DFT results

Within GGA-PBEsol, Mn₂Sc₃Mg in P4/mmm is found to have a lowest optical phonon frequency at Γ (imaginary shown as negative) of 96.90 cm-1.